| crystal | space group | case | method | remark | result |
|---|---|---|---|---|---|
| tetragonal BaZn2Al2N4 | P4/m | - | DFT (r2SCAN) | - | mass density 5.57 g/cm³; energy relative to competing phases 71 meV/atom; cohesive energy Ec 4.38 eV per atom |
| orthorhombic CaHf2GeO7 | Cmcm | chlorine interstitial defect | the study of a defect (r²SCAN, against HSE06's band edges) | - | defect formation energy E_f (EF at midgap, most favorable chemical potentials) 6.01 eV; mid-gap formation enthalpy ΔHf of the Cl interstitial (Δμ_Cl = 0 relative to the element) 4.81 eV |
| antifluorite dipotassium sulfide | - | - | hybrid DFT (HSE06) | - | calculated band gap Eg 3.36 eV |
| rhombohedral Li3Ca3Pr3Mg17Zn3 | R3m | - | DFT (r2SCAN) | 4f moments left out; the magnetic order is undecided | net magnetization 0.01 μB per atom |
| rhombohedral MgCdZn3Se5 | R3m | - | hybrid DFT (HSE06) | - | calculated band gap Eg 2.04 eV |
| NaAsTe | R-3 | - | the study of doping limits (r²SCAN, against HSE06's band edges) | - | n-type dopability limit below the conduction-band minimum (CBM) 0.23 eV |
| tetragonal Ba3Ti2O6Br | P4/nmm | - | r²SCAN+rVV10 | - | cell volume per atom 16.2 A^3/atom |
| triclinic Ag12Ti5SnS18 | P1 | - | r²SCAN+rVV10 | - | rigidity modulus 20 GPa; modulus of elasticity in tension 54 GPa |
| orthorhombic PdInSn | Cmce | (110) surface | DFT (r2SCAN) | - | work function Φ 4.47 eV |
| orthorhombic Rb2CaSiO4 | Pca21 | (012) surface | DFT (r2SCAN) | - | surface energy σ 0.53 J m-2 |
| Ti2Ru4AlSi | P4/mmm | (113) surface | DFT (r2SCAN) | - | work function Φ 4.20 eV |
| cubic Hf2GeN4 | Fd-3m | - | DFT (PBEsol) | - | net magnetization 0.00 μB per atom |
| tetragonal FeRh2Zn | P4/mmm | - | DFT (r2SCAN) | - | bulk modulus 208 GPa |
| Ba3In2O6 | R-3c | - | hybrid DFT (HSE06) | - | E_form -2.21 eV per atom |
| Ba2Nd2Fe4O11 | Cmmm | - | r²SCAN+U | 4f moments left out | net magnetization 0.00 μB per atom |
| tetragonal LiGaS2 (lithium gallium sulfide) | I-42d | - | DFT (r2SCAN) | - | electron density-of-states effective mass 0.39 mₑ; m*_DOS,h 0.95 mₑ; smallest vertical gap to the next band up among states near the conduction band edge 0.27 eV; electron effective mass in the lightest direction 0.40 mₑ; heaviest principal electron mass 0.41 mₑ; energy separation between the CBM and the opposite-spin conduction band edge 0.00 eV |
| monoclinic Y2Al2C3 | C2/m | neutral aluminum vacancy, Al-rich | DFT (r2SCAN) | - | defect formation enthalpy ΔHf 5.05 eV |
| cubic La3GaO6 | Ia-3 | spin-unpolarized | r²SCAN+rVV10 | - | calculated lowest direct bandgap 1.61 eV |
| Li2MgGeSe4 | P21 | - | hybrid DFT (HSE06) | - | calculated lowest direct bandgap 3.12 eV; calculated band-gap energy (incl. SOC) 2.82 eV |
| InGaTe3 | Cc | - | a search for surface states (r²SCAN) | - | calculated part of the energy gap Eg taken up by surface states 0.23 eV; calculated energy by which filled surface states extend into the bandgap 0.00 eV; calculated band gap narrowing due to unoccupied surface states 0.23 eV |
| rhombohedral Mg2RuZn3 | R-3m | neutral zinc vacancy | DFT (r2SCAN) | - | change in net spin moment caused by a single vacancy 0.00 μB |
| orthorhombic RbNbTeO6 | Ima2 | neutral oxygen vacancy | DFT (r2SCAN) | - | change in net spin moment caused by a single vacancy 0.00 μB |
| tetragonal Fe6RuPd | P4mm | - | DFT (r2SCAN) | - | bulk modulus 184 GPa |
| monoclinic Pt3Ag2Au4 | Cm | - | DFT (r2SCAN) | - | rigidity modulus 38 GPa; modulus of elasticity in tension 106 GPa |